Within LDA+SOC, Cl6CsV (F-43m, no. 216) is found to have an energy difference ΔE with respect to the R-3m phase of 0.95 meV atom⁻¹. Within DFT-r2SCAN, Cs2O (Pnma) is found to have an energy difference ΔE with respect to the R-3m phase of 56.46 meV atom⁻¹. Within MACE-MPA-0+D3(BJ) (machine-learned potential), magnesium indium selenide (MgIn2Se4) (P-42m, no. 111) is found to have an energy difference ΔE with respect to the R-3m phase of 10.90 meV atom⁻¹. Within DFT-HSE06, sodium oxide (Na2O) (P-3m1, no. 164) is found to have an energy difference ΔE with respect to the R-3m phase of 65.66 meV atom⁻¹. PdSe (P63/mmc) was studied in RPA@r2SCAN, where its energy difference ΔE with respect to the R-3m phase equals -65.24 meV atom⁻¹. Within RPA@r2SCAN, selenium disulfide (SeS2) (P6_3/mmc, no. 194) is found to have an energy difference ΔE with respect to the R-3m phase of 276.7 meV atom⁻¹. Within DFT-r2SCAN, vanadium monoxide (VO) (F-43m, no. 216) (remark: not the ground state; doubtful) is found to have an energy difference ΔE with respect to the R-3m phase of -123.5 meV atom⁻¹. pyrite-type manganese ditelluride was studied in DFT-r2SCAN (remark: doubtful: it includes the strain energy of another functional's geometry), where its energy difference ΔE with respect to the R-3m phase equals 20.11 meV atom⁻¹. Ba2AuN (R3m) was studied in DFT-HSE06 (remark: doubtful: it includes the strain energy of another functional's geometry), where its energy difference ΔE with respect to the R-3m phase equals 1.47 meV atom⁻¹.